Calculated properties

We ran Boltzmann equation in PET-MAD, on a structure that the potential relaxed and DFT didn't on BaGa₂Se₂S₂ (Cccm) (temperature: 300) and found that its mean lattice thermal conductivity at 300 K by the Boltzmann equation in a learned potential is 2.72 W/(m K), its lattice thermal conductivity in its best direction at 300 K by the Boltzmann equation in a learned potential is 4.63 W/(m K), its lattice thermal conductivity in its worst direction at 300 K by the Boltzmann equation in a learned potential is 1.63 W/(m K), its ratio of the best direction's lattice thermal conductivity to the worst's at 300 K by the Boltzmann equation in a learned potential is 2.85, its mean lattice thermal conductivity with one isotope of each element at 300 K by the Boltzmann equation in a learned potential is 2.76 W/(m K) and its mean width of the phonons, as a share of their frequency, at 300 K by the Boltzmann equation in a learned potential is 1.8 %. We ran r²SCAN on MgPdZn₂ (Fm-3m) and found that its share of sunlight that a flat surface absorbs is 23 %, its plasmonic quality −ε1/ε2 at 633 nm is 2.12, its reflectance at 633 nm is 77 % and its transmittance of daylight through a film 10 nm thick is 50 %. We ran anisotropic Eliashberg theory in PBEsol on WOsBe (Ima2) and found that its superconducting temperature by anisotropic Eliashberg theory is 2.1 K. We ran r²SCAN on ScFeCoSi₂ (I-4m2) and found that its net magnetic moment is 0.00 μB/atom. When α-thallium tellurite (Pban) is calculated with r2SCAN+rVV10, the density is 8.28 g/cm³, the energy above competing phases is -15 meV/atom and the cohesive energy is 3.65 eV/atom. When LiAl₂ (I4/mmm) is calculated with r²SCAN, the formation energy is -0.08 eV/atom. When KGeH3 (R3m) is calculated with r²SCAN, the net magnetic moment is 0.00 μB/atom. We ran r2SCAN+rVV10 on Cd₂SnSiAs₄ (I-4) and found that its density is 5.41 g/cm³, its energy above competing phases is 2 meV/atom and its cohesive energy is 3.08 eV/atom. We ran r2SCAN+rVV10 on K₂CuBr₃ (Pnma) and found that its net magnetic moment is 0.00 μB/atom. When BaAgSeF (P4/nmm) is calculated with HSE06, the theoretical band gap is 2.33 eV. We ran r²SCAN on H₂B₂P₂O₇ (C2/c) and found that its density is 2.38 g/cm³, its energy above competing phases is 38 meV/atom and its cohesive energy is 5.36 eV/atom. We ran r²SCAN on NaSbSe₂ (Pm) and found that its volume is 27.3 Å³/atom. We ran PBE on K₂VMo₅S₆ (Pm) and found that its net magnetic moment is 0.00 μB/atom. We ran r²SCAN on PaWBeB (P2₁2₁2₁) and found that its density is 12.90 g/cm³, its energy above competing phases is 219 meV/atom, its cohesive energy is 6.24 eV/atom and its states at Fermi level is 0.68 per eV per atom. When α-BaZr(PO₄)₂ is calculated with DD-r2SCANH with spin-orbit coupling, the excess of the least direct gap over the band gap by DD-r2SCANH is 0.05 eV. We ran r²SCAN on potassium tritelluride (Pnma) and found that its net magnetic moment is 0.00 μB/atom.